Computed values

| Formula | Space group | Functional | ΔE_mix vs. I-4m2 Cd3Hg2SeTe4 and I-4m2 Cd3Zn2SeTe4 [meV/atom] |
|---|---|---|---|
| Cd6Zn3HgSe2Te8 | C2 | PBEsol | 0.332 |